Simulation summary

(1 0 0)-oriented ordered InP₀.₂₅As₀.₅Sb₀.₂₅ surface [I4̄2m, no. 121], 15.4 Å thick film / r²SCAN / surface energy γ: 0.96 J m-2
Cu2C3S3 [P-1], Ru substituting for Cu (site 1 of 3), 1 in 8 / PBEsol+DMFT / largest persistent d-electron local moment in the paramagnet: 1.120 μ_B / maximum short-time (τ = 0) d-shell moment: 1.697 μ_B
Ta3Cr [P4/mmm] / HSE / average DOS within approximately ±0.4 eV of the Fermi level: 0.950 states/eV per atom
MoPd₂ [I4/mmm, no. 139] / HISS / average DOS within approximately ±0.4 eV of the Fermi level: 0.554 states/eV per atom